RPBE//rev-vdW-DF2 gives the reaction Ti(C$_6$H$_6$)$_2$(g) + 4 SiHCl$_3$(g) → TiSi$_2$(s) + 2 C$_6$H$_6$(g) + 2 SiCl$_4$(g) + 4 HCl(g) (remark: this method missed its lab check, putting depositions too far uphill) an electronic energy change of the reaction, ΔE of 1.05 eV, a ΔG at 200 °C with each gas at 1 bar of -0.66 eV, a ΔG at 300 °C with each gas at 1 bar of -1.01 eV and a ΔG at 400 °C with each gas at 1 bar of -1.35 eV.

r²SCAN ΔSCF on r²SCAN+rVV10 geometries predicts that a C atom (in C4F4; bonded to 2 C, and to 3 Mo of the surface) of reacted hexafluorobutadiene (split into C4F4 (on Mo) and 2 × F (on Mo)) on bare Mo(110) (coverage 0.89 per nm²) (remark: its lab check passed, but had no case like this; other products may be lower) has a C 1s core-level binding energy (CLBE, Fermi-level reference, aligned to one measured peak) of 283.61 eV.

ωB97M-V//ωB97X-D3(BJ) predicts that the gas-phase dissociative electron attachment e⁻ + nBuSH → CH3CH2CH2CHSH + H⁻ (parent molecule: 1-butanethiol) (remark: not checked against measurements) has a thermochemical threshold E$_{th}$(0 K) of 3.20 eV.

r²SCAN on r²SCAN+rVV10 geometries gives reacted COS (split into CO (on Co) and S (on Co and Si)) on clean Si-Co-Si trilayer-terminated CoSi$_2$(111) (adsorbate coverage of 0.91 per nm²) (remark: other products may be lower) a surface work function in the presence of the adsorbate of 5.39 eV.

HSE06-D3(BJ)//r²SCAN+rVV10 predicts that the reaction Zn(C2H5)2(g) → ZnC2H5* + C2H5* (dissociative adsorption) at the two atoms of one dimer (bare As and bare As) on pristine GaAs(001) c(4×4)β (mid-block dimer, 1.28 nm² periodic cell) (remark: r2SCAN+rVV10 missed its lab check on barriers; other bonds change too; the saddle covers only part of the step) has a surface reaction barrier from the adsorbed reactant, E$_{act}$ of 1.46 eV and an apparent barrier referenced to separated reactants of 0.68 eV.

PBE0-D3(BJ)//ωB97X-D3(BJ) predicts that gaseous Ir(CO)4 (name: tetracarbonyliridium) (remark: not checked against measurements) has a vertical ionization potential of 7.41 eV, an adiabatic IE of 6.99 eV, an EA_v of 2.02 eV, an electron affinity (adiabatic) of 2.91 eV and a vertical electron detachment energy of the anion of 3.76 eV.

r²SCAN+rVV10 predicts that the reaction O-H* + hexyne → O-(hexyne·H)* (hexyne = 3-hexyne) on amorphous SiO$_2$ with 4.1 OH/nm² (cell footprint 1.45 nm²) (remark: not checked against measurements; one patch of a glass that a learned potential made; the slab has a lower form) has an energy of the adsorbed products relative to the separated reactants, with surface annealing of -1.53 eV.

r2SCAN gives a vacant Rh site in AlRh (#221) a ΔV$_{rel}$, 216-site supercell of -4.6 Å3 and a separation between the vacancy center and the closest aluminum atom of 2.47 Å.

harmonic transition-state theory on r²SCAN+rVV10//rev-vdW-DF2 predicts that the elementary step N$_2$H$_4$* → NH$_2$NH* + H* on β-Mo$_2$N(001) (Mo/N termination) (remark: the same calculation in rev-vdW-DF2 missed its lab check on barriers) has a log10 of the forward rate coefficient in s⁻¹ at 200 °C of 8.6, a log10 of the forward rate coefficient in s⁻¹ at 300 °C of 9.4, a log10 of the forward rate coefficient in s⁻¹ at 400 °C of 10.0, a lg(k$_{rev}$/s⁻¹) at 300 °C, site-normalised, unit coverages of 2.1 and a common logarithm of the reaction probability per molecule striking the surface from the gas at 300 °C of 0.0.

HSE06 predicts that interstitial H atom in the vicinity of the a-SiO$_2$/a-InGaZnO$_4$ interface (site in a-SiO$_2$ at 4.1 Å from interface no. 2, bound to 1 O in the +1 state and to 1 Si in the -1 state) (remark: one site in one model; one charge is only metastable; this method missed its lab check) has a (+1/0) charge transition level above the VBM of amorphous InGaZnO$_4$ of 4.70 eV, an E$_c$ − E(+1/0), amorphous InGaZnO$_4$ of -2.08 eV, a (+1/0) charge transition level above the VBM of amorphous SiO$_2$ of 5.59 eV and an E$_c$ − E(+1/0), amorphous SiO$_2$ of 1.89 eV.

LDA on r²SCAN+rVV10 geometries predicts that tetragonal (P4mm) PbTiO$_3$(001) sandwiched between short-circuited Rh(001) electrodes (17 cation planes thick, ending in TiO2, fcc Rh strained to fit the film, abrupt single-domain model) (remark: not checked against measurements; carriers spilled into the film in r2SCAN+rVV10, so barriers and fields reflect a pinned band edge, not the interface) has an internal electric field along the film normal (positive along the polarization) of -2.4 MV/cm.

ωB97M-V//ωB97X-D3(BJ) predicts that the gas-phase dissociative ionization e⁻ + GaMe2(SiCl3) → GaMe2⁺ + SiCl3 + 2 e⁻ (remark: not checked against measurements) has a thermochemical threshold E$_{th}$(0 K) of 9.03 eV.

a mean-field microkinetic model on rev-vdW-DF2 (worse than guessing on published processes) predicts that thermal ALD of CoAl on Al/Co-terminated CoAl(110) from CoH(PF3)4, then AlH(CH3)2 (doses: 10 Pa for 2 s then 100 Pa for 10 s, with 5 s purges) (remark: this model missed its lab check; growth from the precursor alone may be false; the cycles deposit an excess of the co-reactant's metal, with solid C favoured; the co-reactant alone keeps depositing its own metal) has a net number of Al atoms deposited per unit area per cycle at 300 °C of 29 atoms/nm², a net number of Co atoms deposited per unit area per cycle at 300 °C of 0.00 atoms/nm², a net number of Al atoms deposited per unit area per cycle at 400 °C of 590 atoms/nm² and a net number of Co atoms deposited per unit area per cycle at 400 °C of 0.00 atoms/nm².

rev-vdW-DF2 predicts that the reaction Sc(MeCp)3* → Sc(cyclo[C(CH2)CHCHCHCH])(MeCp)2* + H* on Al/Sc-terminated Al3Sc(111) (remark: this method missed its lab check) has a transition-state energy relative to the adsorbed reactant of 1.21 eV and an energy of the activated complex relative to the reactant in the gas phase of -0.42 eV.

DD-r²SCAN gives Zr on Hf's site next to interstitial H in monoclinic HfO2 (P21/c) (net spin 1 μB at charge 0 and 0 μB at charge -1, in a metastable form at charge 0) (remark: one charge is never the lowest (negative U); such values missed their lab check) a full width at half maximum of the emission band at 0 K for electron capture at charge 0 of 0.64 eV.

r²SCAN+rVV10 gives Pca2₁ HfO$_2$ with 6.25% Nd on cation sites, compensated by vacancies on 1.56% of O sites ((111) film, in-plane biaxial strain 0%, a single quasi-random Hf$_{30}$Nd$_2$O$_{63}$ configuration) an effective coordination number (ECN) of Nd of 6.5, an average bond length of Nd of 2.344 Å, an effective coordination number (ECN) of Hf of 6.7, an average bond length of Hf of 2.130 Å, an effective coordination number (ECN) of O of 3.4 and an average bond length of O of 2.134 Å.

PBE0-D3(BJ)//ωB97X-D3(BJ) gives gaseous La(SH) (name: (sulfanyl)lanthanum) a singlet-to-triplet electronic energy change of 0.03 eV.

r²SCAN-D4//ωB97X-D3(BJ) gives gas-phase Ni(CO)⁺ production via e⁻ + Ni(CO)(PF$_3$) → Ni(CO)⁺ + PF$_3$ + 2e⁻ (remark: not checked against measurements) a thermochemical threshold E$_{th}$(0 K) of 9.95 eV.

a mean-field microkinetic model on optB88-vdW//rev-vdW-DF2 (worse than guessing on published processes) predicts that the PtCl2(CO)2/Si2H6 thermal ALD process for PtSi on Si-terminated PtSi(011) (b < a < c) (doses: 10 Pa for 2 s then 100 Pa for 10 s, with 5 s purges) (remark: this model missed its lab check; growth from the precursor alone may be false; the model has no sink for the precursor's carbon, so any that stays limits growth; some by-products' volatility is assumed; saturation is unsure, as dense layers rebuild the surface; no growth of PtSi, with solid C favoured; that may be false, as this functional puts deposition too far uphill) has a net number of Pt atoms deposited per unit area per cycle at 100 °C of 0.00 atoms/nm² and a net number of Si atoms deposited per unit area per cycle at 100 °C of 0.00 atoms/nm².

HSE06 on r²SCAN geometries predicts that an O atom (bonded to 2 In and 2 Zn; 3.18 Å from the defect) at interstitial H (charge -1; as H on metal; nearest metals Zn at 1.7 Å, Zn at 1.8 Å, Ga at 2.2 Å, Zn at 2.9 Å and Zn at 3.1 Å) in amorphous In-Ga-Zn-O (In:Ga:Zn = 1:1:2) (remark: such values missed their lab check; a learned potential made the glass; usually not the lowest form at this charge; includes a lasting rearrangement of the glass) has a C_Q (e²qQ/h) of ¹⁷O of 1.87 MHz.

rev-vdW-DF2//r²SCAN+rVV10 predicts that an inhibitor layer of 1-octanethiol (bound by OctSH + NH2* → C8H17S* + NH3) on a-Si$_3$N$_4$ with an areal density of 4.3 per nm² for NH$_2$ and 4.3 per nm² for NH (cell footprint 1.16 nm²) (remark: r2SCAN+rVV10 missed its lab check on layers' densities and losses; one patch of a glass that a learned potential made; the slab has a lower form; this layer may not form) has a saturation coverage θ$_{sat}$ (filled until no sites remain or further molecules gain over 0.6 eV less than the first) of 3.4 molecules per nm².

PBEsol gives rhodplumsite (Pb$_2$Rh$_3$S$_2$) (geometry optimized at the r²SCAN level) a Fermi velocity averaged over the Fermi surface of 3.66 ×10⁵ m/s.

RPBE on rescaled rev-vdW-DF2 geometries gives Al-terminated Al$_3$Ta(110) with subsurface interstitial B (energetically most favourable site up to 2.15 Å into the slab, at 1.4 B atoms per square nanometre) (remark: the same calculation in rev-vdW-DF2 missed its lab check on pure metals) a B absorption energy E$_{abs}$ referenced to gas-phase BH$_3$ − 3/2 H$_2$ (negative values are exothermic) of -0.02 eV and a relative energy (on-surface boron taken as zero) of -0.82 eV.

r²SCAN+rVV10 predicts that the reaction SiH2Cl* → SiH2* + Cl* (decomposition of an adsorbed fragment; the group's Cl moves to a surface Ge atom that is three or more bonds from its site, and its Si atom bonds to a surface Ge atom that is two bonds from its site) at the two atoms of one dimer (Ge-SiH2Cl and Ge-Cl) on otherwise clean Ge(001)-2×1 (2.56 nm² cell) (remark: a state with two lone dangling bonds may have a lower, spin-polarized form; other bonds change too) has a zero-point energy correction to the reaction energy of -0.02 eV.